## Y3Mg2Au3Sn (Amm2)
r²SCAN results
E_f: -0.8 eV per atom

## CaAg2GaF8 (P2/m)
r²SCAN results
m*_DOS (electrons): 9.8 m0
conduction-band effective DOS at room temperature: 7.7e+20 cm^-3
ΔE to next CB (same spin): 2.90 eV
E_CBM(opposite spin) − E_CBM: 2.79 eV
hole effective mass: 24 m0
hole density-of-states effective mass: 17 m0

## NiRhSn2 (Pmc21)
r²SCAN results
absorptive part of the interband relative permittivity at 3 eV: 17
absorptive part of the interband relative permittivity at 5 eV: 10

## SrCa2Al9 (R-3m)
r²SCAN results
real part of the dielectric constant at a wavelength of 633 nm: -12
imaginary dielectric function ε_2(633 nm): 25

## Ca2Pt2AlSn3 (Cm)
r²SCAN results
real part of the dielectric constant at a wavelength of 633 nm: 2.7
imaginary dielectric function ε_2(633 nm): 20

## Pd2Pt2Cu (Immm)
r²SCAN results
DOS at the Fermi level: 1.24 per eV per atom

## Ni9InSb2 (P4/mmm)
r²SCAN results
volume-normalised absorption cross-section of a small spherical particle in water over 400–700 nm: 21 μm²/μm³
volume-normalised absorption cross-section of a small spherical particle in water over 700–1350 nm: 3.0 μm²/μm³

## LaGa2Al (C2/m)
r²SCAN results
remark: metallic, and in good metals electrons carry most of the heat
Pugh's ductility index (B/G): 1.35
compressional wave velocity: 5.08 km/s
v_t: 3.10 km/s
average elastic wave velocity v_m: 3.43 km/s
Debye temperature: 366 K
κ_ph,min: 0.81 W/(m K)

## MnTa4Se8 (P63/mmc)
r²SCAN results
calculated energy gap including spin-orbit interaction: 0.00 eV

## Cs2TaI2Br4 (I4/mmm)
r2SCAN+rVV10 shifted to the HSE06 gap results
calculated absorption edge offset above E_g: 0.51 eV
direct optical absorption onset E_onset at 10 μm⁻¹: 1.48 eV
direct absorption coefficient at 589 nm: 0.00 per μm
photovoltaic efficiency limit of a 0.5 μm film from direct optical transitions: 7.7 %

## Y2AsSe (I41/amd)
r²SCAN results
4d-projected electron count per Y site in the occupied bands: 2.1
4s-projected electron count per As site in the occupied bands: 1.5
barycentre of the filled part of the As 4s band referenced to the Fermi energy: -11.51 eV
4p-projected electron count per As site in the occupied bands: 4.0
barycentre of the filled part of the As 4p band referenced to the Fermi energy: -3.37 eV
4p-projected electron count per Se site in the occupied bands: 4.6

## Mg3CdS4 (P-43m)
r²SCAN results
average partial charge on magnesium by Bader partitioning: 1.68 e
average partial charge on cadmium by Bader partitioning: 0.93 e
average partial charge on sulfur by Bader partitioning: -1.49 e